Simulation summary

Al_Zn in SnZn4GeO8 [I-4m2, #119] (1 of 8 replaced) was studied in SOGGA, where its substitution energy equals -3.01 eV.
Sn_As in Ti2As [Pnma, #62] (1 of 8 replaced) was studied in PET-MAD-S 1.6 (machine-learned potential), where its substitution energy equals 2.23 eV.